Computed values

formula & system & theory & result \\
\hline
gaseous BH(OtBu) & name: (tert-butoxo)hydridoboron & ωB97X-D3(BJ) & B(center)–H(ligand) distance 1.206 Å; B–O separation 1.326 Å; bond angle ∠(H–B–O) 121 ° \\
gaseous BH2Br⁺ & doublet, cation of: bromoborane & ωB97X-D3(BJ) & B(center)–H(ligand) distance 1.197 Å; B–Br separation 1.881 Å; bond angle ∠(Br–B–H) 116 °; angle between two B–H bonds 129 ° \\
gaseous BH3(PH3) & - & PBE0-D3(BJ) & interatomic distance between the central boron atom and the hydrogen atom of the ligand 1.208 Å; interatomic distance between the central boron atom and the phosphorus atom of the ligand 1.911 Å; IAO charge on the central B -0.69 e; central-atom B charge from Bader charge analysis 1.67 e \\
transition structure for VH(BH2O)Cl3 formation by gas-phase addition of BH3 to VOCl3 & reaction step 2 of 2 on the singlet potential energy surface & ωB97X-D3(BJ) & d(B–H) for the bond broken by the reaction 2.22 Å; Mayer bond order of the B–H bond broken in the reaction 0.06; d(V–H) for the bond formed by the reaction 1.56 Å; Mayer bond index of the V-H bond that the reaction creates 0.85; d(B–O) for the bond formed by the reaction 1.38 Å; Mayer bond index of the B-O bond that the reaction creates 1.06 \\
gaseous BH2⁺ & singlet, cation of: boron dihydride & ωB97X-D3(BJ) & B(center)–H(ligand) distance 1.179 Å; angle between two B–H bonds 180 ° \\
gaseous BH2(NH2)⁺ & doublet, cation of: aminoborane & ωB97X-D3(BJ) & B(center)–H(ligand) distance 1.200 Å; B–N separation 1.451 Å; angle between two B–H bonds 124 °; bond angle ∠(H–B–N) 118 ° \\
gaseous BH3(NCMe) & name: (acetonitrile)trihydridoboron & ωB97X-D3(BJ) & B(center)–H(ligand) distance 1.210 Å; B–N separation 1.585 Å; angle between two B–H bonds 114 °; bond angle ∠(H–B–N) 105 ° \\
gaseous BH3(py) & name: trihydrido(pyridine)boron & ωB97X-D3(BJ) & B(center)–H(ligand) distance 1.219 Å; B–N separation 1.623 Å; minimum bond angle θ(H–B–H) 113 °; largest H–B–H bond angle 114 °; smallest angle subtended at boron by its hydrogen and nitrogen neighbours 105 °; ∠(H–B–N)_max 106 ° \\